GGA-PBEsol predicts that the gadolinium sulfide GdS (space group Fm-3m) (remark: not the ground state) has a density of states N(E) averaged over approximately E$_{F}$ ± 0.4 eV of 0.881 states/eV per atom, an electron spin polarization in an energy window around E$_{F}$ of -58.98 % and a highest spin moment of any atom of 6.744 μ_B.
GGA-PBEsol gives a neutral H interstitial in Hf2Zr3N5 (space group C2/m) (30-atom cell) a density of states N(E) averaged over approximately E$_{F}$ ± 0.4 eV of 0.304 states/eV per atom.
GGA-PBE predicts that HfZr2W3N6 (space group P3) has a density of states N(E) averaged over approximately E$_{F}$ ± 0.4 eV of 0.148 states/eV per atom.
GGA-PBE predicts that As$_{\mathrm{S}}$ (site 3 of 3) in TaMoS$_{3}$Se (space group P3m1) (doped with 16.7% arsenic) (remark: doubtful: the average over energy may be far from the value at the Fermi level itself, and can even change the other way) has a density of states N(E) averaged over approximately E$_{F}$ ± 0.4 eV of 0.375 states/eV per atom.
LDA predicts that Ga2NP (space group P3m1) has a density of states N(E) averaged over approximately E$_{F}$ ± 0.4 eV of 0.073 states/eV per atom.
optB88-vdW predicts that I$_{\mathrm{Se}}$ (next to 1 Nb and 2 Ti) in TiNbSe$_{2}$Te$_{2}$ (space group Pm) (1 of 8 replaced) has a density of states N(E) averaged over approximately E$_{F}$ ± 0.4 eV of 0.573 states/eV per atom.
LAK predicts that SrTiTe3 (space group P63/mmc) has a density of states N(E) averaged over approximately E$_{F}$ ± 0.4 eV of 0.395 states/eV per atom.
r²SCAN predicts that NbSi$_{5}$C$_{6}$ (space group P3m1) has a density of states N(E) averaged over approximately E$_{F}$ ± 0.4 eV of 0.182 states/eV per atom.
GGA-PBEsol predicts that neutral Va$_{\mathrm{In}}$ in tantalum indium selenide TaInSe$_{2}$ (space group P3m1) (36-atom supercell) has a density of states N(E) averaged over approximately E$_{F}$ ± 0.4 eV of 0.437 states/eV per atom.
GGA-PBEsol gives I$_{\mathrm{Te}}$ in a sheet of HfSiTe (+0.5% in-plane biaxial strain, 1 in 8 substituted) (remark: doubtful) a density of states N(E) averaged over approximately E$_{F}$ ± 0.4 eV of 0.283 states/eV per atom.
MS2 gives PdNi3Si4 (space group Pm) a density of states N(E) averaged over approximately E$_{F}$ ± 0.4 eV of 0.285 states/eV per atom.
GGA-PBEsol gives a neutral Nb-on-V antisite in Nb2VTiN4 (space group P-3m1) (32-atom cell) a density of states N(E) averaged over approximately E$_{F}$ ± 0.4 eV of 0.508 states/eV per atom.